r2SCAN ΔSCF on r2SCAN+rVV10 geometries predicts that a surface Zr atom (bonded to 6 O, and to O of the adsorbate; 1.6 Å below the adsorbate-free surface's top heavy atom; one of 2 alike) beside intact adsorbed Si(nPr)(OMe)3 on hydroxylated monoclinic ZrO2(-111), with 4.5 bridging OH per nm² (coverage 0.75 per nm²) (remark: its lab check passed, but had no case like this; a bond of the surface opens; less sure for a transition metal in a compound) has a Zr 3d5/2 BE shift from the substrate signal of 0.05 eV, an initial-state part of BE(Zr 3d5/2) − BE(substrate Zr 3d5/2) of -0.04 eV and a screening component of the substrate-referenced zirconium 3d5/2 binding-energy shift of 0.09 eV.